r²SCAN with spin–orbit coupling + Boltzmann transport with a constant mean free path gives fcc Cs (structure optimized with r2SCAN) (remark: the same calculation in r2SCAN missed its lab check) an ordinary low-field Hall coefficient R_H at 295 K (negative for electrons) of -7.62 ×10⁻¹⁰ m³/C.